Calculated properties

Task: estimate the MACE-MPA-0 (machine-learned potential) result for NbAlN (space group P31m).
Answer: incompressibility 228 GPa

Task: estimate the PET-OMat-S+D3(BJ) (machine-learned potential) result for Lu2ZnS4 (space group Fd-3m).
Answer: incompressibility 75 GPa

Q: What does PET-MAD-S 1.6 (machine-learned potential) give for Cu2ZrWO6 (space group R-3)?
A: The incompressibility is 210 GPa.

Task: estimate the PBEsol result for B1 silver bromide (initially in the B1 phase).
Answer: incompressibility 52 GPa
In the lab, it shows a bulk modulus of 40.5 GPa (rock salt, single crystal, 300 K, adiabatic, from single-crystal elastic constants, ultrasonic pulse).